First-principles data

S1 Se1 Zr1 in P3m1, no. 156, freestanding sheet, 3-layer
functional: rev-vdW-DF2
remark: doubtful
electron affinity: 5.4 eV

Al1 H3(112̄0) surface in R3̄c, no. 167, d_slab = 11.0 Å
functional: DFT-PBEsol
electron affinity: 4.5 eV

C1 Ge4 Si3(112̄0) surface in P3m1, no. 156, d_slab = 3.7 Å
functional: DFT (LDA)
electron affinity: 4.3 eV

Ga2AlP2As in P3m1, (11-20) surface, 5.9 Å film
functional: DFT-r2SCAN
electron affinity: 5.0 eV

S1 Sn1(010) surface in Pnma, no. 62, d_slab = 6.0 Å
functional: DFT-PBEsol
electron affinity: 4.3 eV
experiment: S1 Sn1 (Pnma): electron affinity 3.65 eV (single crystal, 300 K, XPS and IPES)

Al1 Ga1 N4 Sc2(112̄0) surface in P3m1, no. 156, d_slab = 8.3 Å
functional: DFT-PBEsol
electron affinity: 2.3 eV

chalcopyrite CdGeP₂(110) surface in I4̄2d, no. 122, d_slab = 6.1 Å
functional: DFT-r2SCAN
electron affinity: 4.7 eV
experiment: CdGeP2 (chalcopyrite, I-42d): electron affinity 3.98 eV

Al1 In1 P2(112̄0) surface in P3m1, no. 156, d_slab = 18.0 Å
functional: DFT (LDA)
electron affinity: 4.2 eV

rutile TiO₂(001) surface in P4₂/mnm, no. 136, d_slab = 5.9 Å
functional: DFT-PBE
electron affinity: 4.2 eV
experiment: TiO2 (rutile, P42/mnm): electron affinity 4 eV (single crystal, vacuum-reduced n-type, derived using Au work function 4.9 eV, Au Schottky barrier height)

Al1 As4 In4 P1(112̄0) surface in R3m, no. 160, d_slab = 4.3 Å
functional: DFT-PBE
electron affinity: 3.6 eV

cuprite (Cu₂O), (111) slab, d_slab = 7.3 Å
functional: PBE+D3
electron affinity: 4.3 eV
experiment: Cu2O (cuprite, Pn-3m): electron affinity 3.1 eV (300 K, approximate)

Ge2 S5 Sc2 in P3̄m1, no. 164, freestanding sheet, 2-layer
functional: LAK
electron affinity: 4.8 eV